Simulation summary

Pd$_{2}$Al$_{3}$ (P-3m1), Al vacancy defect, Al site, Wyckoff position 2d
functional: DFT (r2SCAN)
relaxation volume (180-site supercell): -3.1 Å³
distance from the vacant site to the nearest Pd atom: 2.62 Å

the gas-phase dissociative ionization e⁻ + MgMe2 → MgMe + CH3⁺ + 2 e⁻
functional: ωB97M-V//ωB97X-D3(BJ)
remark: not checked against measurements
thermochemical threshold energy at 0 K: 12.54 eV

β-Si$_{3}$N$_{4}$, substitutional Pt impurity at the Si site, ground-state configuration in each charge state
functional: DD-r2SCAN
remark: not checked against measurements
relaxation volume (charge -1, Fermi level at the valence band top): 7.8 Å³
relaxation volume (charge -1, Fermi level at the conduction band bottom): 5.6 Å³

rutile TiO$_{2}$ supercell (16 formula units) containing 1 oxygen vacancy and 2 Al substituting for Ti, P1 configuration, lowest in energy of those found, (100) film with biaxial strain η = +1%, ideal rutile setting, single domain at T = 0 K and constant strain
functional: r2SCAN+rVV10 with PBEsol's Born charges and ε∞
remark: this method missed its lab check; the rutile cell can't hold a distortion that may lower it; the cell is polar, so this may be a frozen ferroelectric's response; r2SCAN+rVV10 missed a lab check of how strain shifts anatase's soft mode; undoped rutile TiO2 comes out much too soft
polarization induced by 1 MV/cm (normal to the film, in the softer sense): 8.38 μC/cm²
energy density stored at 1 MV/cm (normal to the film, in the softer sense): 4.11 J/cm³

CH$_{3}$C(CH$_{3}$)N surface species on a NiSi$_{2}$(111) slab with silicon termination
functional: RPBE//rev-vdW-DF2
remark: the same calculation in rev-vdW-DF2 missed its lab check
formation energy (against CH4(g), NH3(g) and H2(g)): 3.23 eV

amorphous In-Ga-Zn oxide (In:Ga:Zn = 2:1:2), O atom (bonded to 1 In and 3 Zn; 2.37 Å from the defect) at an O vacancy (charge +2; the missing O was bonded to 2 In and 2 Zn; nearest metals Zn at 1.8 Å, In at 2.3 Å, Zn at 2.9 Å, In at 2.9 Å and Zn at 3.2 Å)
functional: DFT (r2SCAN)
remark: not checked against measurements; a learned potential made the glass; without the cell's charged background, about 0.2 eV higher per unit of positive charge; with the core hole its sign may differ
initial-state O 1s binding-energy shift (relative to its element's mean in the defect-free film): 0.27 eV
initial-state O 1s binding-energy shift (relative to the same atom without the defect): -0.17 eV

intermediate in the homogeneous gas-phase conversion of Rh(CH$_{2}$CHCH$_{2}$)(CO)$_{2}$ and HI into RhI(CO)$_{2}$ and CH$_{3}$CHCH$_{2}$ via protolysis, singlet state, reacting bonds present: old Rh–C and new Rh–I only
functional: ωB97X-D3(BJ)
entropy at 298 K and 1 bar relative to the separated reactants: -146.0 J/(mol K)
Rh-H distance (additional bond between the two reactants): 1.55 Å
Rh-H Mayer bond order (additional bond between the two reactants): 0.84
total Hirshfeld charge on the first reactant's atoms: 0.38 e

CH$_{3}$CHCHC(ads) → CH$_{3}$CCHC(ads) + H(ads) on NiSi(111) with mixed Ni/Si termination
functional: optB88-vdW//rev-vdW-DF2
remark: not checked against measurements
reaction energy (each species adsorbed separately): -0.46 eV